DFT results

According to HSE06, Mg2ZnGeO4 in C2/m (remark: doubtful: it includes the strain energy of another functional's geometry) has a heat of formation of -1.82 eV per atom.
According to HSE06, Li2TlGaSe4 in I-42m has a heat of formation of -0.88 eV per atom.
According to HSE06, FrInCu2S2 in C2/m (remark: doubtful: it includes the strain energy of another functional's geometry) has a heat of formation of -0.49 eV per atom.
At the LDA level, SrInN in P4/nmm shows a heat of formation of -0.90 eV per atom.